AlBN2 [P3m1], (11-20) surface, 5.7 Å film by DFT-PBE -> conduction band minimum below the vacuum level 2.72 eV
In<sub>4</sub>Ba [I4/mmm, No. 139], neutral indium self-interstitial, 25-atom supercell, Ba-rich conditions by DFT-PBEsol -> formation enthalpy 2.79 eV
Nb<sub>2</sub>CN [R-3m, No. 166], (10-10) slab, 3.6 Å slab by DFT-PBE (remark: doubtful: it includes the strain energy of another functional's geometry) -> surface energy per unit area 2.21 J m⁻²
beta-gallium monoselenide, sheet, 1 monolayer by PBE+D3(BJ) -> ionisation energy 5.86 eV; vs measured: GaSe (phase not stated): ionisation energy = 5.4 eV
CdLi<sub>2</sub>Ag<sub>3</sub> [P-3m1, No. 164] by DFT-PBEsol -> mean atomic volume 16.2 Å3/atom
ditantalum pentoxide (Ta<sub>2</sub>O<sub>5</sub>) [Pbam, No. 55], neutral oxygen-site vacancy (site 3 of 3), 28-atom supercell, O-rich conditions by DFT-PBE -> formation enthalpy 6.11 eV
PbSn<sub>2</sub>Si [Pmm2, No. 25], indium dopant on a tin site (next to 2 Pb and 2 Sn), with 25% indium by PBEsol+D3(BJ) -> D(E) averaged from about 0.4 eV below to about 0.4 eV above E<sub>F</sub> 0.258 states/eV per atom
WMo2 [P-3m1], (11-20) surface, 9.0 Å film by EAM (force field) -> surface energy per unit area 2.31 J m⁻²